First-principles data

Calculations on Y$_{8}$PtCu$_{2}$ (No. 12) with r²SCAN yield an average net Bader charge per Y atom of 1.08 e, an average net Bader charge per Pt atom of -3.37 e and an average net Bader charge per Cu atom of -2.64 e.
Calculations on Mg30CoTiO32 (P4/mmm) with r2SCAN+U yield an average net Bader charge per Mg atom of 1.74 e, an average net Bader charge per Co atom of 0.72 e, an average net Bader charge per Ti atom of 1.97 e and an average net Bader charge per O atom of -1.72 e.
With r2SCAN+rVV10, we obtain for Bi$_{4}$(P$_{2}$S$_{6}$)$_{3}$ (No. 14) an average net Bader charge per Bi atom of 1.43 e, an average net Bader charge per P atom of 1.30 e and an average net Bader charge per S atom of -0.75 e.
With r²SCAN, we obtain for Rh$_{5}$Al$_{6}$ (No. 71) an average net Bader charge per Rh atom of -2.39 e and an average net Bader charge per Al atom of 1.99 e.
With r²SCAN, we obtain for Zr$_{6}$CuP$_{2}$ (No. 189) an average net Bader charge per Zr atom of 0.97 e, an average net Bader charge per Cu atom of -1.86 e and an average net Bader charge per P atom of -1.98 e.
With r²SCAN, we obtain for Sc$_{2}$Zn$_{5}$Sn (No. 63) an average net Bader charge per Sc atom of 1.53 e, an average net Bader charge per Zn atom of -0.39 e and an average net Bader charge per Sn atom of -1.14 e.
With r²SCAN, we obtain for NbMoSi (Pnma) an average net Bader charge per Nb atom of 0.97 e, an average net Bader charge per Mo atom of 0.01 e and an average net Bader charge per Si atom of -0.98 e.
With r²SCAN, we obtain for CsAu (Cmcm) an average net Bader charge per Cs atom of 0.74 e and an average net Bader charge per Au atom of -0.74 e.